Calculated properties

With WC, we obtain for CaAg$_{3}$Ga$_{2}$ [No. 65] ((001) in-plane biaxial strain of +2%) a density of states within about 0.2 eV of the Fermi energy of 0.368 states/eV per atom.